Formula & Case & Theory & Remark & Result \\
\hline
amorphous InGaZnO$_4$ generated with a cooling rate of 3 K/ps & Ga atom (bonded to 4 O at 1.82 to 1.88 Å), quenched sample no. 4, free of defects & LAK on r2SCAN geometries & such values missed their lab check; a learned potential made the glass & ⁷¹Ga NMR quadrupolar coupling parameter C_Q -15.1 MHz \\
Ga$_2$O$_3$ in the amorphous phase & Ga atom (bonded to 4 O; 3.69 Å from the defect) at an O vacancy holding one H (charge -1; as H on metal; the missing O was bonded to 3 Ga; nearest metals Ga at 1.1 Å, Ga at 1.6 Å, Ga at 2.5 Å, Ga at 3.1 Å and Ga at 3.4 Å) & LAK on r2SCAN geometries & such values missed their lab check; a learned potential made the glass; metals trap two of the electrons, and in HSE06 such forms are almost never as stable as charge +1 & ⁷¹Ga NMR quadrupolar coupling parameter C_Q 31.8 MHz \\
a-InGaZnO (In:Ga:Zn = 2:2:1) & Ga atom (bonded to 4 O at 1.82 to 1.86 Å), quenched sample no. 1, free of defects & r2SCAN with semicore states & such values missed their lab check; a learned potential made the glass & ⁷¹Ga NMR quadrupolar coupling parameter C_Q -15.7 MHz \\
amorphous In-Ga-Zn oxide (In:Ga:Zn = 1:4:1) & Ga atom (bonded to 4 O; 3.80 Å from the defect) at an O vacancy (charge 0; the missing O was bonded to 1 In and 1 Ga; nearest metals Ga at 1.6 Å, In at 1.7 Å, Ga at 2.8 Å, Zn at 3.0 Å and Ga at 3.7 Å) & r2SCAN & such values missed their lab check; a learned potential made the glass & ⁷¹Ga NMR quadrupolar coupling parameter C_Q 15.2 MHz; asymmetry parameter η of the electric field gradient tensor 0.83 \\
a-InGaZnO (In:Ga:Zn = 1:3:2) & Ga atom (with a share of the trapped electrons; neighbours O at 1.88, 1.90 and 1.94 Å; nearest metal Ga at 2.51 Å; 1.44 Å from the defect) at an O vacancy (charge 0; the missing O was bonded to 1 In and 3 Ga; nearest metals Ga at 1.4 Å, Ga at 1.5 Å, Ga at 2.4 Å, In at 2.4 Å and Ga at 3.2 Å) & r2SCAN & such values missed their lab check; a learned potential made the glass & ⁷¹Ga NMR quadrupolar coupling parameter C_Q 20.8 MHz; asymmetry parameter η of the electric field gradient tensor 0.06 \\
a-InGaZnO (In:Ga:Zn = 3:2:1) & Ga atom (bonded to 4 O at 1.81 to 1.94 Å), quenched sample no. 2, free of defects & r2SCAN with semicore states & such values missed their lab check; a learned potential made the glass & ⁷¹Ga NMR quadrupolar coupling parameter C_Q 28.4 MHz \\